Computed values

DFT (r2SCAN) run on TaC (Fm-3m), in tension along [111], other stresses relaxed finished: ε_trans (⊥ load, ⊥ [1-10]) at ε_axial = +1% = -0.3 %, ε_trans (⊥ load, ⊥ [1-10]) at ε_axial = +2.5% = -0.6 %, ε_trans (⊥ load, ⊥ [1-10]) at ε_axial = +5% = -1.2 %, ε_trans (⊥ load, ⊥ [1-10]) at ε_axial = +7.5% = -1.7 %, ε_trans (⊥ load, ⊥ [1-10]) at ε_axial = +10% = -2.2 %
DFT (r2SCAN) run on N1 Ti2 (P42/mnm, no. 136), anti-rutile-type structure, in tension along [100], other stresses relaxed finished: [010] lateral strain at a longitudinal tensile strain of 1% = -0.6 %, [010] lateral strain at a longitudinal tensile strain of 2.5% = -1.5 %, [010] lateral strain at a longitudinal tensile strain of 5% = -2.7 %, [010] lateral strain at a longitudinal tensile strain of 7.5% = -3.7 %, [010] lateral strain at a longitudinal tensile strain of 10% = -4.5 %, [010] lateral strain at a longitudinal tensile strain of 12.5% = -5.1 %
DFT (r2SCAN) run on As1 In1 (F-43m, no. 216), constant hydrostatic P = 8 GPa, tension ∥ [100], other σij relaxed, σ and ε referenced to the state under P alone finished: ε_trans (⊥ load, ⊥ [010]) at ε_axial = +1% = -0.4 %, ε_trans (⊥ load, ⊥ [010]) at ε_axial = +2.5% = -1.0 %, ε_trans (⊥ load, ⊥ [010]) at ε_axial = +5% = -2.0 %, ε_trans (⊥ load, ⊥ [010]) at ε_axial = +7.5% = -2.9 %, ε_trans (⊥ load, ⊥ [010]) at ε_axial = +10% = -3.8 %, ε_trans (⊥ load, ⊥ [010]) at ε_axial = +12.5% = -4.6 %
DFT (r2SCAN) run on Mg1 O1 (Fm-3m, no. 225), tensile loading in the [100] direction, uniaxial stress state (remark: past the first instability in r2SCAN) finished: [010] lateral strain at a longitudinal tensile strain of 10% = -1.9 %